SrTeCl$_{6}$ (space group R$\bar{3}$); HSE06; theoretical least direct gap: 3.77 eV; theoretical band gap with spin-orbit coupling: 3.48 eV; theoretical least direct gap with spin-orbit coupling: 3.48 eV
CH4N8O4 (space group Pc); r²SCAN+rVV10; energy above hull: 574 meV/atom; cohesive energy: 4.00 eV/atom; density: 1.94 g/cm³
Ga$_{8}$In$_{3}$ (space group Immm); r2SCAN; energy of formation: 0.07 eV/atom
La$_{4}$Ca$_{2}$Sb$_{3}$N$_{2}$ (space group I4/mmm); r²SCAN+rVV10; quadrupole coupling size (La): 124 MHz; highest NQR line (La): 26.0 MHz; field gradient Vzz (N): 1.77 ×10²¹ V/m²; field gradient's asymmetry (N): 0.00; quadrupole coupling size (N): 0.872 MHz; highest NQR line (N): 0.654 MHz
K$_{3}$B$_{12}$H$_{12}$Br (space group R$\bar{3}$m); r2SCAN; volume: 11.4 Å³/atom
PtPd$_{5}$Sc$_{6}$ (space group Immm); r2SCAN; theoretical band gap: 0.00 eV
NpK$_{5}$O$_{5}$ (space group C2); HSE06; theoretical band gap: 2.12 eV
MgAgNa$_{2}$Br$_{5}$ (space group Cmc2$_{1}$); r²SCAN+rVV10; electron density of states mass: 0.32 m_e; effective density of conduction states at 300 K: 4.6e+18 per cm³; distance to the next conduction band: 1.03 eV; hole mass: 3.3 m_e; hole density of states mass: 4.6 m_e; effective density of valence states at 300 K: 2.5e+20 per cm³
Sc$_{5}$BiSe$_{4}$ (space group Immm); r2SCAN; states at the Fermi level per eV per atom of its element (Bi 6s): 0.007; states at the Fermi level per eV per atom of its element (Bi 6p): 0.11; states at the Fermi level per eV per atom of its element (Sc 3d): 1.01; states at the Fermi level per eV per atom of its element (Se 4p): 0.064
orthorhombic YLaO$_{3}$ (space group Pnma); r²SCAN shifted to the HSE06 gap; onset of direct absorption at 1 per μm: 6.42 eV; theoretical onset above band gap: 0.11 eV; onset of direct absorption at 10 per μm: 6.60 eV; direct absorption at 589 nm: 0.00 per μm; efficiency of an ideal solar cell 0.5 μm thick by direct absorption: 0.0 %
Mg4Sb2O (space group I4/mmm); r²SCAN shifted to the HSE06 gap; refractive index at 589 nm (across c): 3.80; refractive index at 589 nm (along c): 4.17
HgKRbCl$_{4}$ (space group P2$_{1}$/m); HSE06; theoretical least direct gap: 4.11 eV; theoretical band gap with spin-orbit coupling: 4.10 eV; theoretical least direct gap with spin-orbit coupling: 4.10 eV